## a C dangling bond (backed by three Si) with added OH near the interface of SiO2 on the polar faces of 4H-SiC, 1.0 Å into the 4H-SiC from interface 2, the C face, (000-1), of 4H-SiC against SiO2
DFT (r2SCAN) results
remark: one site in one model; the site was built around H, so may be tight; a lower structure may be missing; not checked against measurements
binding energy (positive if bound) relative to a free OH radical (charge 0 before and after): 3.01 eV
binding energy (positive if bound) relative to a free OH radical (Fermi level at the VBM of 4H-SiC): 3.01 eV
binding energy (positive if bound) relative to a free OH radical (Fermi level at mid-gap of 4H-SiC): 3.01 eV
binding energy (positive if bound) relative to a free OH radical (Fermi level at the CBM of 4H-SiC): 1.78 eV

## a Si dangling bond (backed by three N) with added OH near the interface of Si3N4 on the polar faces of GaN, 1.0 Å into the amorphous Si3N4 from interface 2, the N face, (000-1), of GaN against Si3N4
HISS results
remark: one site in one model; the site was built around H, so may be tight; a lower structure may be missing; not checked against measurements
binding energy (positive if bound) relative to a free OH radical (charge 0 before and after): 5.73 eV
binding energy (positive if bound) relative to a free OH radical (Fermi level at the VBM of GaN): 2.37 eV
binding energy (positive if bound) relative to a free OH radical (Fermi level at mid-gap of GaN): 4.39 eV
binding energy (positive if bound) relative to a free OH radical (Fermi level at the CBM of GaN): 5.46 eV

## Si dangling bond (backed by three O) with added OH near the interface of SiO2 on Si0.75Ge0.25(110) strained to Si, 4.3 Å into the a-SiO2 from interface 2
DFT (r2SCAN) results
remark: one site in one model; the site was built around H, so may be tight; a lower structure may be missing; not checked against measurements
binding energy (positive if bound) relative to a free OH radical (charge 0 before and after): 6.02 eV
binding energy (positive if bound) relative to a free OH radical (Fermi level at the VBM of Si0.75Ge0.25): 5.73 eV
binding energy (positive if bound) relative to a free OH radical (Fermi level at mid-gap of Si0.75Ge0.25): 6.00 eV
binding energy (positive if bound) relative to a free OH radical (Fermi level at the CBM of Si0.75Ge0.25): 6.02 eV

## Si dangling bond (backed by two Si and one O) with added OH near the interface of HfO2/SiO2 on Si(001), 0.6 Å into the silicon from its upper (001) interface with SiO2 (interface 1)
HISS results
remark: one site in one model; the site was built around H, so may be tight; a lower structure may be missing; not checked against measurements
binding energy (positive if bound) relative to a free OH radical (charge 0 before and after): 4.93 eV
binding energy (positive if bound) relative to a free OH radical (Fermi level at the VBM of Si): 4.43 eV
binding energy (positive if bound) relative to a free OH radical (Fermi level at mid-gap of Si): 4.93 eV
binding energy (positive if bound) relative to a free OH radical (Fermi level at the CBM of Si): 4.93 eV